Simulation summary

formula	space group	case	functional	lattice parameter a [Å]	unit-cell parameter c [Å]	avg. dopant–NN distance (4 neighbors) [Å]	volume change per atom [%]
Cd<sub>3</sub>Hg<sub>3</sub>S<sub>5</sub>Se	P3m1	Ga on the Hg site (site 2 of 3), on 1 of 9 sublattice sites	PBEsol	4.180	20.29	2.330	-0.647